{"compound": "Al2Si", "space_group": "P4/nmm, #129", "method": "GGA-PBEsol", "minimum optical phonon frequency ω_min at the Γ point (imaginary modes negative) [cm-1]": 86.96}
{"compound": "ordered BeSe0.25Te0.75", "space_group": "P-4m2, #115", "system": "at 6 GPa", "method": "GFN1-xTB (tight binding)", "minimum optical phonon frequency ω_min at the Γ point (imaginary modes negative) [cm-1]": 94.48}
{"compound": "HgGaAlS3Se", "space_group": "P1, #1", "system": "-3% biaxial strain in the (010) plane, other dimensions held", "method": "GGA-PBEsol", "minimum optical phonon frequency ω_min at the Γ point (imaginary modes negative) [cm-1]": 54.17, "one-third of the trace of the high-frequency dielectric tensor": 7.218, "mean long-wavelength refractive index": 2.687}
{"compound": "Ir2Ni", "space_group": "P-3m1, #164", "system": "+2% uniaxial strain along [11-20]", "method": "DFT-LDA", "minimum optical phonon frequency ω_min at the Γ point (imaginary modes negative) [cm-1]": 97.43}